Calculated properties

Calculations on an O atom (neighbours Ga at 1.84 Å (which has 4 O), Zn at 1.98 Å (4 O), In at 2.17 Å (5 O), Ga at 2.27 Å (5 O)) in amorphous InGaZnO4 of low density (5.53 g/cm³) (defect-free, quenched sample 1, 1 eV broadening, energy scale calibrated to ZnO's measured peak) with r2SCAN with half a core hole (remark: not checked against measurements; a learned potential made the glass) yield a peak absorption cross section at the oxygen K edge (1st peak out of 3) of 1.36 Mb, a maximum cross-section σ_max of O K-edge absorption peak 2 of 3 of 0.72 Mb and an O K-edge XANES peak cross-section (peak 3 of 3) of 0.76 Mb.